PbSi2O5 (space group Pmn21), (010) surface
functional: r²SCAN+rVV10
ionization energy: 6.32 eV

cubic perovskite KPaO3, (100) surface plane
functional: r2SCAN meta-GGA
ionization energy: 4.32 eV

Ga2O3 (space group P-3m1), (0001) surface
functional: r²SCAN+rVV10
ionization energy: 8.49 eV

HgF2 (space group P-3m1, no. 164), (0001) surface plane
functional: rev-vdW-DF2
ionization energy: 8.28 eV

PoO2 (space group Fm-3m, no. 225), (331) surface plane
functional: r²SCAN+rVV10
ionization energy: 5.68 eV

LaBS3 (space group Pna21, no. 33), (100) surface plane
functional: r²SCAN+rVV10
ionization energy: 5.85 eV

KSc2F7 (space group Cmmm, no. 65), (110) surface plane
functional: r2SCAN meta-GGA
ionization energy: 9.04 eV

MgSO4 (space group R-3c, no. 167), (10-14) surface plane
functional: r2SCAN meta-GGA
ionization energy: 7.76 eV

Rb2PdPt2S4 (space group Fmmm), (001) surface
functional: r²SCAN+rVV10
ionization energy: 3.46 eV

Y2GeI2 (space group R-3m, no. 166), (0001) surface plane
functional: optB86b-vdW
ionization energy: 4.67 eV

PbCdBr3 (space group P-3m1, no. 164), (0001) surface plane
functional: r²SCAN+rVV10
ionization energy: 6.35 eV

BaCuAs (space group P63/mmc, no. 194), (10-12) surface plane
functional: r2SCAN meta-GGA
ionization energy: 2.85 eV